Computed values

crystal & symmetry & case & theory & DOS near E$_F$ (about ±0.4 eV) [states/eV per atom] \\
\hline
hexagonal MoN & #194 & neutral native N interstitial, 32-atom cell & DFT (LDA) & 0.365 \\